Computed values

At the rev-vdW-DF2 level, the elementary step SiH2Cl2* → SiHCl2* + H* on the Si termination of TaSi2(10-12) at 15.7 nm⁻² F precoverage (in-plane cell area 1.53 nm²) (remark: this method missed its lab check on clean surfaces' barriers; the layer has a lower arrangement that the search missed; the surface itself rearranges; counts from the reactant's rearranged layer; the search may have missed a lower arrangement of the layer; may include a further rebuilding of the surface) shows a transition-state energy relative to the gas-phase reactant of 1.41 eV.
At the r2SCAN-D4//ωB97X-D3(BJ) level, the encounter complex in the gas-phase protolytic reaction of Ta(CH3)3Cl2 with CH3SH yielding Ta(CH3S)(CH3)3Cl and HCl (spin singlet) (remark: not checked against measurements) shows an enthalpy at 298 K with respect to the infinitely separated reactants of -20.3 kJ mol⁻¹.
At the r2SCAN+rVV10 level, the band of the symmetric Si-H stretch of SiH3 bonded to Si (one mode per cell) at the reacting site after the step Si2H6(g) → SiH3* + SiH3* (at the two atoms of one dimer (bare Si and bare C)) on otherwise H-passivated Si(001)-(2×1) surface (in-plane cell area of 2.4 nm²) (remark: the product may have lower forms) shows a harmonic vibrational wavenumber ν̃ of 2188 cm^-1, an anharmonic frequency (Morse estimate) of 2110 cm^-1 and a vibrational wavenumber in the harmonic approximation with hydrogen exchanged for deuterium of 1559 cm^-1.
At the RPBE//rev-vdW-DF2 level, the reaction CH3OH* → CH3* + OH* on Rh(111) precovered with 2.5 Me-amd per nm² (1.57 nm² cell, Me-amd: N,N'-dimethylacetamidinate) (remark: not checked against measurements) shows a ΔE_rxn (species adsorbed separately) of 0.50 eV.
According to r2SCAN meta-GGA, polar orthorhombic (Pca21) Hf0.5Zr0.5O2 (clamped to the polar phase's (011) plane at +1% biaxial strain, in its own lowest orientation, one quasi-random Hf16Zr16O64 cell) (remark: not checked against measurements) has an energy referenced to the polar Pca21 film of 0.0 meV per formula unit.
At the r2SCAN meta-GGA level, an In atom (bonded to 5 O; 3.82 Å from the defect) at interstitial H (charge -1; as H on metal; nearest metals Ga at 1.6 Å, In at 2.1 Å, Zn at 2.9 Å, Zn at 3.4 Å and Zn at 3.4 Å) in amorphous indium gallium zinc oxide with an atomic ratio of In:Ga:Zn = 1:2:1 (remark: such values missed their lab check, which had only other elements; a learned potential made the glass; usually not the lowest form at this charge; includes a lasting rearrangement of the glass) shows a ¹¹⁵In NMR quadrupolar coupling parameter C_Q of -255 MHz and a quadrupole asymmetry parameter η of 0.69.
At the r2SCAN+rVV10 level, an O atom (bonded to S and Zn of the surface; O-surface S 1.51 Å, O-surface Zn 1.96 Å; one of 2 alike) of reacted O3 (split into 3 × O (on S and Zn)) on bare zinc-blende ZnS(110) (coverage 0.82 per nm²) (remark: other products may be lower) shows a vertical distance above the highest heavy atom of the adsorbate-free surface of 1.4 angstrom.
According to binary-encounter-Bethe (BEB) theory on Hartree-Fock orbitals with an ωB97M-V threshold, gaseous Ru(EtCp)Me(CO) (name: carbonyl(ethylcyclopentadienyl)(methyl)ruthenium) (remark: not checked against measurements) has a total ionization cross section at an incident electron energy of 8 eV of 0.0941 Å² and a total ionization cross section at an incident electron energy of 10 eV of 0.759 Å².
At the transition-state theory on ωB97M-V//PBE0-D3(BJ) level, the gas-phase reaction TiEt4 + H2S → TiEt3(SH) + C2H6 (remark: not checked against measurements; the barrier from the reactants' complex may be much higher) shows a log10(k′/s⁻¹), with k′ the pseudo-first-order rate constant at 100 Pa co-reactant and 200 °C of -2.9, a log10(k′/s⁻¹), with k′ the pseudo-first-order rate constant at 100 Pa co-reactant and 300 °C of -2.2 and a log10(k′/s⁻¹), with k′ the pseudo-first-order rate constant at 100 Pa co-reactant and 400 °C of -1.7.
According to ωB97M-V//ωB97X-D3(BJ), the gas-phase ligand exchange MoH3Cl2 + SiH4 → MoH4Cl + SiH3Cl (remark: not checked against measurements; the saddle lies below the separated products; a lower saddle may exist) has a 298 K activation enthalpy for the doublet channel measured from the separated-reactant asymptote of 61.2 kJ mol⁻¹.
According to r2SCAN meta-GGA, an In atom (bonded to 5 O and 1 H; to 6 O without the defect; 2.04 Å from the defect) at an O vacancy holding one H (charge +1; as H on metal; the missing O was bonded to 3 In and 1 Zn; nearest metals In at 2.2 Å, In at 2.3 Å, Zn at 2.5 Å, In at 2.6 Å and Ga at 3.3 Å) in amorphous indium gallium zinc oxide with an atomic ratio of In:Ga:Zn = 4:1:1 (remark: such values missed their lab check, which had only other elements; a learned potential made the glass) has a ¹¹⁵In NMR quadrupolar coupling parameter C_Q of 116 MHz and a quadrupole asymmetry parameter η of 0.20.
According to r2SCAN meta-GGA, Be migration by the vacancy mechanism in RuAl (space group Pm-3m) (on Al's site, paired with a vacancy of Al) has a net Bader charge of the Be atom in the transition state of 1.48 e, a magnetic moment of Be at the transition state of 0 μ_B, a defect relaxation volume in the saddle-point configuration of -2.8 Å^3, a shortest Be-Ru interatomic distance at the saddle point of 2.43 angstrom and a shortest Be-Al interatomic distance at the saddle point of 2.79 angstrom.
At the HSE06 on r2SCAN geometries level, an O atom (bonded to 2 Ga and 2 Zn; to 1 Ga and 2 Zn without the defect; 1.67 Å from the defect) at an O vacancy holding one H (charge +1; as H on metal; the missing O was bonded to 2 Ga and 1 Zn; nearest metals Ga at 1.6 Å, Ga at 2.0 Å, Zn at 2.5 Å, Zn at 3.1 Å and Zn at 3.3 Å) in gallium zinc oxide (amorphous, 1 Ga per 1 Zn) (remark: such values missed their lab check; a learned potential made the glass) shows a C_Q(¹⁷O) of 1.95 MHz.
According to optB88-vdW//rev-vdW-DF2, the reaction Al(CH3)2Cl2* + ZrCl3* → Zr(CH3)Cl3* + Al(CH3)Cl2* on D0₂₃-structured ZrAl3(110) with Al termination (remark: this method puts whole depositions too far uphill) has a ΔE_rxn (species adsorbed separately) of -0.79 eV.
According to DFT (PBEsol), the band of the O-H stretch of OH bonded to Hf (the 3rd highest in wavenumber of 3 such; one mode per cell) at the reacting site before the step Hf-O-H* + Ti(OMe)4 → Hf-O-Ti(OMe)3* + MeOH (earlier: HfCl4 binds at O-H and loses Cl as HCl, then H2O replaces the grafted group's Cl with OH, releasing HCl (three times)) on α-cristobalite SiO2(101) surface with 4.9 single silanol groups per nm² (in-plane cell area of 1.6 nm²) (remark: not checked against measurements; rough, from few k-points) has a sum of the two in-plane components of the infrared intensity per cell of 53 km/mol.
According to ωB97M-V//ωB97X-D3(BJ), the reactant complex of the gas-phase ligand exchange VOCl3 + Al(N(CH3)2)3 → VO(N(CH3)2)Cl2 + Al(N(CH3)2)2Cl (spin singlet) (remark: not checked against measurements) has an enthalpy at 298 K with respect to the infinitely separated reactants of -61.4 kJ mol⁻¹.
According to RPBE//rev-vdW-DF2, Al(CH3CH(CH2)CH3)3 adsorbed on Al/Sc-terminated Al3Sc(111) precovered with 10.3 Sc per nm² (in-plane cell area 2.03 nm²) (remark: the same calculation in rev-vdW-DF2 missed its lab check on clean surfaces; the surface itself rearranges) has an Ead (negative = bound) of -1.61 eV and a coverage-induced change in adsorption energy from the clean surface (positive if weaker) of -1.97 eV.
At the PBEsol ΔSCF on HSE06 geometries level, a Hf atom (bonded to 6 O at 2.04 to 2.17 Å; 2.1 Å from the defect's centre; 1.6 Å into the monoclinic HfO2 from the interface) at an O vacancy (charge +2; 0.7 Å into the monoclinic HfO2 from the interface) in a stack of amorphous SiO2 with a monoclinic HfO2(001) overlayer (remark: atoms' shifts narrowly missed their lab check; one small model of the interface; the frozen core made Hf's shifts 21% too large in test molecules) shows a Hf 4f CLS vs. the average BE in the defect-free m-HfO2 interior of 0.99 eV, an initial-state component of the Hf 4f CLS vs. the mean line in the interior of pristine m-HfO2 of 0.90 eV and a final-state (screening) contribution to the Hf 4f binding-energy shift with respect to the mean peak position inside the monoclinic HfO2 without the defect of 0.09 eV.
According to rev-vdW-DF2, Al(iPr-amd)(CH3)2 adsorbed on Al/Cu-terminated θ-CuAl2(101) (iPr-amd: N,N'-diisopropylacetamidinate) has a minimum adsorbate–surface Al–Cu distance of 2.53 angstrom, a shortest bond from adsorbate Al to surface Al of 3.02 angstrom, a minimum adsorbate–surface C–Al distance of 2.51 angstrom, a minimum adsorbate–surface N–Al distance of 2.01 angstrom, a maximum Al-C bond length within the adsorbate of 2.00 angstrom and a maximum C–C bond distance in the adsorbate of 1.53 angstrom.
According to r2SCAN meta-GGA, an In atom (with a share of the trapped electrons; neighbours O at 2.11, 2.17 and 2.18 Å; nearest metal In at 2.99 Å; 1.66 Å from the defect) at an O vacancy (charge 0; the missing O was bonded to 4 In; nearest metals In at 1.7 Å, In at 2.4 Å, In at 2.5 Å, In at 2.8 Å and Zn at 3.7 Å) in amorphous In-Zn oxide (In:Zn = 2:1) (remark: such values missed their lab check, which had only other elements; a learned potential made the glass; includes a lasting rearrangement of the glass; the sign means little, as η is near 1) has a ¹¹⁵In NMR quadrupolar coupling parameter C_Q of -294 MHz and a quadrupole asymmetry parameter η of 0.90.
According to RPBE//rev-vdW-DF2, the reaction Si2H6* → SiH3SiH2* + H* on Si-terminated Mo3Si(110) precovered with 3.7 N(CH3)2 per nm² (1.35 nm² cell) (remark: the layer rearranges into a higher form than its reference, and a lower one may exist; an adsorbate has partly split; the saddle has no imaginary mode on a rigid slab; the search may have missed a lower arrangement of the layer) has a reverse reaction barrier with respect to separately adsorbed products of 0.42 eV.
At the optB88-vdW on rev-vdW-DF2 geometries level, an ordered monolayer of the amine C8H19N (R-NH2 → RNH2*, R = octyl) on clean AlN(10-10) (packing density 4.32 molecules/nm², 2 per supercell) (remark: this kind of calculation missed its lab check; such changes were mostly too negative; protons moved, so the layer isn't quite the equation's product) shows a WF shift vs. uncoated substrate (flat-band vacuum-level step) of -0.28 eV.
At the r2SCAN ΔSCF level, Si on Al's site next to Zn on Al's site in α-Al2O3 (space group R-3c) (charge 0, atom: Zn with 6 O at 1.91 to 2.25 Å, part of the defect) (remark: such values missed their lab check, which had only other elements) shows a Zn 2p XPS chemical shift vs. Zn on the Al site (q = -1) of 0.61 eV, an initial-state contribution to the Zn 2p core-level shift relative to substitutional Zn on the Al site in charge state -1 of 0.66 eV and a core-hole screening contribution to the Zn 2p binding-energy shift with respect to substitutional Zn_Al with charge -1 of -0.05 eV.
At the r2SCAN meta-GGA level, wurtzite GaN with Zn on 8.33% of the cation sites and Zr on 8.33% of the cation sites ((0001) film at +2% biaxial strain, one quasi-random Ga40Zn4Zr4N48 cell, single domain) (remark: not checked against measurements) shows a piezoelectric tensor component e33 of 1.42 C m⁻², a piezoelectric tensor component e31 of -0.27 C m⁻², a piezoelectric tensor component e15 of -0.16 C m⁻² and an e31,f of -0.72 C m⁻².
At the PBEsol ΔSCF on r2SCAN+rVV10 geometries level, a Cl atom (in Cl5W; bonded to W, and to Hf of the surface) of reacted WCl6 (split into Cl5W (on Hf and O) and Cl (on Hf)) on hydroxylated monoclinic HfO2(-111) surface (2.3 terminal OH/nm², 2.3 bridging OH/nm²) (θ = 0.76 nm⁻²) (remark: not checked against measurements; other products may be lower) shows a Cl 2p3/2 BE shift (reference: Cl attached to W in WCl6 vapor) of -1.64 eV.
According to HSE06 hybrid DFT, interstitial O in HfZrO4 (space group Pc) (net spin 0 μB at charge +2 and 1 μB at charge +1, in a metastable form at charge +2) (remark: one charge is never the lowest (negative U); from an extrapolated curve; such values missed their lab check) has a Franck–Condon relaxation energy in charge state +2 after a vertical transition from charge state +1 of 1.54 eV.
According to binary-encounter-Bethe (BEB) theory on G0W0 levels//ωB97X-D3(BJ), gaseous Mn(MeCp)(CO)2 (name: dicarbonyl(methylcyclopentadienyl)manganese) (remark: not checked against measurements; a ground state's spin is unsure) has a total ionization cross section at an incident electron energy of 8 eV of 0.156 Å², a total ionization cross section at an incident electron energy of 10 eV of 0.890 Å², a total ionization cross section at an incident electron energy of 12 eV of 1.92 Å², a total ionization cross section at an incident electron energy of 15 eV of 3.89 Å², a total ionization cross section at an incident electron energy of 20 eV of 8.81 Å² and a total ionization cross section at an incident electron energy of 30 eV of 16.4 Å².
According to ωB97M-V on a saddle from the learned potential OrbMol-v2, the gas-phase ligand exchange NbCp(CO)4 + AlCl3 → NbCl(CO)4 + AlCpCl2 (remark: not checked against measurements; DFT didn't confirm this saddle) has an electronic energy of the transition structure in step 2 of the 2-step singlet mechanism referenced to the isolated reactants of 38.0 kJ mol⁻¹.
At the HSE06 hybrid DFT level, Mg on C's site next to Sn on C's site in C (space group Fd-3m) (charge +1, spin 1/2, about Cs symmetry, nucleus: Sn with 6 C at 1.97 to 2.31 Å and 1 Mg at 2.26 Å, part of the defect, 1.99 Å from the atom with the most spin) shows a net spin within the atom's Voronoi cell of 0.006 electrons, a s contribution to the site's PAW-sphere spin magnetisation of -0.016 electrons, a site-projected net spin of p character (PAW sphere) of -0.008 electrons, a d contribution to the site's PAW-sphere spin magnetisation of 0.079 electrons and a f-projected spin magnetization within the atom's PAW sphere of 0.005 electrons.
At the LAK on r2SCAN geometries level, a Ga atom (neighbours O at 1.82, 1.82, 1.87 and 1.87 Å; nearest metal Ga at 2.88 Å; 3.35 Å from the defect) at interstitial H (charge +1; as a hydroxyl; nearest metals Ga at 2.5 Å, Ga at 2.6 Å, In at 2.7 Å, Ga at 3.2 Å and Ga at 3.4 Å) in indium gallium oxide (amorphous, 1 In per 5 Ga) (remark: such values missed their lab check; a learned potential made the glass; includes a lasting rearrangement of the glass) shows a C_Q(⁷¹Ga) of -20.4 MHz and a quadrupole asymmetry parameter η of 0.72.
According to r2SCAN+rVV10//rev-vdW-DF2, the reaction HCOOH* → CHOH* + O* on Ru(0001) precovered with 1.9 (Cp) per nm² (1.59 nm² cell) (remark: not checked against measurements; an adsorbed state may be short-lived) has a ΔE_rxn (species adsorbed separately) of -0.73 eV.
At the r2SCAN-D4//ωB97X-D3(BJ) level, the gas-phase dissociation Si(OMe)3(dmae) → Si(OMe)3 + dmae (dmae: 2-dimethylaminoethoxo) (remark: not checked against measurements) shows a D_0 of 4.78 eV.